Calculated properties

| Compound | Symmetry | Method | Lowest zone-centre optic mode frequency (negative when imaginary) [cm-1] |
|---|---|---|---|
| Ni5S | C2/m | DFT (r2SCAN) | -117.1 |